Calculated properties

With r²SCAN, of the electrons alone, at long wavelengths, we obtain for KNaCl₂ (Imma) a birefringence magnitude of 0.004 and a real part of the refractive index of 1.533.
With r²SCAN+rVV10, we obtain for LiSc (Pm-3m) a density ρ of 2.03 g/cm³, a cohesive energy of 2.67 eV/atom and a DOS at E_F of 1.215 per eV per atom.
Calculations on Zr4P3Te2 (R3m) with r²SCAN+rVV10, from the Fermi surface yield a mean plasma energy ħω_p of 2.87 eV.
Calculations on Hg₂InSe₃I (C2/m) with r²SCAN+rVV10 yield a net magnetization of 0.00 μ_B/atom.
Calculations on AgAlSn2P4 (I-4) with an independent-particle absorption spectrum (r²SCAN+rVV10, shifted to HSE06's gap) yield a photovoltaic efficiency limit for an absorber thickness of 100 nm of 20.3 %, an optical birefringence at 589 nm of 0.168, a n at 589 nm of 4.08 and a calculated energy of the absorption threshold above the fundamental gap of 0.10 eV.
With r²SCAN+rVV10, we obtain for LaLuW₂N₆ (Pc) a net magnetization of 0.00 μ_B/atom.
Calculations on ZnB₂₈N₂₈ (P321) with r²SCAN+D4 yield a density ρ of 2.04 g/cm³ and an energy above the lowest-energy combination of other phases of 36 meV/atom.
Calculations on tetragonal CaCl₂ with r²SCAN+rVV10 yield a net magnetization of 0.00 μ_B/atom.